{"compound": "W", "space_group": "Im3̄m, No. 229", "system": "bound vacancy–fluorine pair, vacancies in thermal equilibrium, F₂ partial pressure of 1 bar, neglecting compound formation", "method": "r2SCAN", "remark": "not checked against measurements", "log₁₀ solubility of F (F/host atomic ratio) at 100 °C": -33.3, "log₁₀ solubility of F (F/host atomic ratio) at 400 °C": -19.7, "log₁₀ solubility of F (F/host atomic ratio) at 800 °C": -13.4}
{"compound": "aqueous Sn(OH)₃-OSn(OH)₃ + F⁻ reaction (Sn–O cleavage, SnO₂ cluster model)", "system": "microsolvated by 6 extra waters, 1 mol/L etchant, metal binds the entering ligand first", "method": "LC-ωPBE-D3(BJ)/SMD//B3LYP-D4", "remark": "this method missed its lab check; the change with temperature is unreliable; rough, as its top isn't a saddle; a lower path may exist; the metal has fewer neighbors than in many solids, so may react far more easily than its film; the metal may hold too few waters; ωB97M-V's barriers on metals are below measured ones; forms with a further bridge, which can be much lower, were left out", "log10 k (Eyring, per bond, k in s⁻¹, 80 °C, 1 M etchant)": 1.1}
{"compound": "α-Al2O3", "space_group": "R-3c", "system": "interstitial Ru, net spin 1 μB at charge +1 and 2 μB at charge 0", "method": "HSE06", "remark": "the spin is unsure; such barriers missed their lab check, and real ones can be far lower", "Marcus-theory energy barrier to electron capture, initial charge +1 [eV]": 0.01}
{"compound": "exchange reaction MoOCl₃(g) + AlH₃(g) → MoH(O)Cl₂(g) + AlH₂Cl(g)", "method": "collision theory for hard spheres 5 Å across", "remark": "not checked against measurements; no saddle was found, and the real rate may be far lower; the pair may be trapped as a complex", "log10 k_∞ at 100 °C (upper limit, k_∞ in cm³ molecule⁻¹ s⁻¹)": -9.4, "log10 k_∞ at 200 °C (upper limit, k_∞ in cm³ molecule⁻¹ s⁻¹)": -9.3, "log10 k_∞ at 300 °C (upper limit, k_∞ in cm³ molecule⁻¹ s⁻¹)": -9.3, "log10 k_∞ at 400 °C (upper limit, k_∞ in cm³ molecule⁻¹ s⁻¹)": -9.2}
{"compound": "one Y atom on a free-standing trigonal-prismatic (1H) MoSe₂ monolayer lacking one Se atom in the upper face and the Se atom directly beneath it", "system": "at the saddle point for penetration through the sheet", "method": "r2SCAN+rVV10", "out-of-plane distance from the centre plane of the sheet [Å]": 0.62, "electrons lost by Y according to Bader charge analysis [e]": 1.53, "m_Hirshfeld(Y) [μB]": 0.14, "spin moment of the whole cell (N↑ − N↓) [μB]": 1, "minimum Y–Mo distance [Å]": 2.70, "minimum Y–Se distance [Å]": 2.87}
{"compound": "amorphous multicomponent oxide with In, Ga and Zn cations in a mole ratio of 1:2:1", "system": "Zn atom (bonded to 3 O and 1 H; to 4 O without the defect; 1.71 Å from the defect) at an O vacancy holding two H (charge +2; as one H on metal and a hydroxyl; the missing O was bonded to 1 Ga and 3 Zn; nearest metals Zn at 1.8 Å, Zn at 1.9 Å, Zn at 2.1 Å, Ga at 2.4 Å and In at 3.4 Å)", "method": "r2SCAN", "remark": "not checked against measurements; a learned potential made the glass; without the cell's charged background, about 0.2 eV higher per unit of positive charge; with the core hole its sign may differ", "initial-state Zn 1s core-level binding energy shift relative to the Zn average in the defect-free film [eV]": 0.42, "initial-state Zn 1s core-level shift (CLS) from the same atom's binding energy in the pristine structure [eV]": 0.64}
{"compound": "free-standing (001) slab of tetragonal (P42/nmc) Hf₀.₅Zr₀.₅O₂ with 6 cation layers", "system": "indexed using lattice parameters 3.6, 3.6 and 5.2 Å, Hf planes alternating with Zr planes, 2 additional peroxidic O per 26 Å² on each of the two surfaces", "method": "one-shot HSE06 on r2SCAN+rVV10 orbitals and geometries", "remark": "not checked against measurements", "E_surf (mean of both faces, relative to the crystal and free O2 at 0 K) [J/m^2]": 1.95, "total energy referenced to the bulk monoclinic (P21/c) crystal and isolated O₂ molecules at T = 0 K [meV per cation]": 645.7, "energy of the uncleaved crystal above the bulk monoclinic phase (space group P21/c) [meV per cation]": 125.5, "oxygen adsorption energy E_ads per adatom in the peroxo configuration, with respect to the clean film and O₂ (exothermic if negative) [eV]": 0.522, "ionisation potential shift relative to the clean slab (measured from the bulk valence band maximum, averaged over the two faces) [eV]": 1.18}
{"compound": "product complex of the gas-phase ligand exchange Mo(CH2CHCH2)Cp(CO)2 + Si2H6 → MoHCp(CO)2 + CH2CHCH2SiH2SiH3", "system": "S = 0", "method": "ωB97X-D3(BJ)", "Mayer BO (C-H, shorter additional reactant–reactant bond)": 0.14, "carbon–hydrogen interatomic distance (longer additional reactant–reactant bond) [Å]": 1.93, "Mayer bond order of the longer additional C-H bond between the two reactants": 0.12, "Hirshfeld partial charge summed over the first reactant's atoms [e]": 0.10}